Simulation summary

Calculations on Ge4SSe2Te (No. 6) (uniaxial strain ε = +0.5% along [010]) with LDA yield a calculated Eg^dir of 0.608 eV.

With PBEsol, we obtain for Lu2YSc3O9 (P3m1) (+3% biaxial strain in the (0001) plane) an electron effective mass m* of 1.53 m0.

Calculations on TaNbMo2 (No. 10) (uniaxial strain ε = +3.6% along [100]) with PBEsol yield a cell length a of 2.902 Å, a unit cell dimension b of 4.407 Å, a c lattice constant of 5.239 Å, a D_calc of 11.73 g cm⁻³, an average nearest-neighbor distance ⟨dNN⟩ of 2.725 Å and a minimum first-shell distance around Ta of 2.729 Å.

Calculations on Zn2InAl3O8 (No. 8) with PBE yield a cell length a of 17.27 Å, a unit cell dimension b of 3.180 Å, a c lattice constant of 5.546 Å, a D_calc of 4.990 g cm⁻³, an average nearest-neighbor distance ⟨dNN⟩ of 1.929 Å and a β (conventional cell) of 96.53 degrees.

With PBEsol, we obtain for δ′-Ti2N (+1.6% (001) biaxial strain) a DOS near EF (about ±0.2 eV) of 0.463 states/eV per atom.

Calculations on CoNiO2 (No. 166) (-1.2% (11-20) biaxial strain) with PBE yield a net magnetic moment μ of 0.25 Bohr magnetons per atom.

Calculations on CsKAgAuCl6 (No. 216) with optB88-vdW (remark: doubtful: it includes the strain energy of another functional's geometry) yield a formation energy per atom of -1.34 eV/atom.

Calculations on 1T-ZrTe2 (No. 164) with rVV10 yield a D_calc of 6.116 g cm⁻³, an average nearest-neighbor distance ⟨dNN⟩ of 2.937 Å, a cell length a of 4.015 Å, a c lattice constant of 6.736 Å and an average Zr-site bond length (6 nearest neighbors) of 2.937 Å. In experiments on it, the density is 6.38 g/cm³ and a = 3.95, c = 6.63 Å (octahedral coordination).